{"compound": "Al7Ag2Y3", "space_group": "R-3m", "method": "PET-MAD-S 1.6 (machine-learned potential)", "formation energy per atom [eV per atom]": -0.5}
{"compound": "Hf2TiS5Se", "space_group": "Cm", "method": "LDA", "remark": "doubtful: it includes the strain energy of another functional's geometry", "formation energy per atom [eV per atom]": -1.6}